Q: What does vdW-DF-cx give for Hg8In in I4/mmm?
A: The calculated band gap E_g is 0.00 eV.

Q: What does DFT (r2SCAN) give for intermetallic Cu8Al (211) in I4/mmm, #139?
A: The surface energy is 1.74 J m-2.

Q: What does MPB, on r²SCAN with the gap of HSE06 give for the barium copper scandium sulfide BaCuScS3 in Cmcm, #63?
A: The minimum center-to-center spacing of two waveguides at a wavelength of 1310 nm is 1294 nm.

Task: estimate the r²SCAN, from the Fermi surface result for the hafnium gallium carbide Hf3GaC2 in P63/mmc, #194.
Answer: average unscreened plasma frequency 3.90 eV

Task: estimate the DFT (r2SCAN) result for intermetallic Sr3CaPd in Cm, #8.
Answer: cell volume per atom 40.8 Å3/atom

Task: estimate the strained cells' levels (r²SCAN, without spin-orbit coupling) result for Zn5SeS4 in I-4m2, #119.
Answer: electron deformation potential 6.4 eV

Q: What does Boltzmann equation in r²SCAN+U give for the barium nickel fluoride BaNi2F6 in Pnma, #62 (temperature: 300, grain: 20)?
A: The r2SCAN+U BTE mode-averaged phonon linewidth normalized by frequency at 300 K is 3.06 % and the wave-like tunneling fraction of the lattice thermal conductivity at 300 K from the Boltzmann transport equation with r2SCAN+U is 18.22 %.

Task: estimate the r²SCAN+rVV10 result for the (11-1) face of natroxalate (disodium oxalate).
Answer: surface energy 0.39 J m-2

Task: estimate the DFT (r2SCAN) result for terbium dialuminide (TbAl2) in Fd-3m, #227.
Answer: ratio of the second-largest to the largest principal plasma energy 1, flat-surface solar absorptance 41 %, luminous transmittance in daylight (200 nm film) 0.00 %, quasi-static Q_LSPR (−ε_1/ε_2) at 555 nm 0.25, reflectivity at 555 nm 64 % and absolute reflectance anisotropy between polarizations at 555 nm 0 points

Q: What does DFT (r2SCAN) give for the hafnium zirconium zinc nitride Hf2ZrZnN in Cmcm, #63?
A: The cell volume per atom is 16.5 Å3/atom.

Q: What does DFT (r2SCAN) give for the copper hafnium telluride Cu4HfTe4 in I-42m, #121?
A: The ε_elec from r2SCAN is 9.78.

Task: estimate the Boltzmann equation in the hybrid HSE06 result for the magnesium vanadium fluoride Mg2VF6 in P42/mnm, #136.
Answer: relative coherence contribution to the lattice thermal conductivity at 300 K (BTE, HSE06) 5.02 % and mean frequency-normalised phonon linewidth at 300 K from HSE06 Boltzmann transport 1.29 %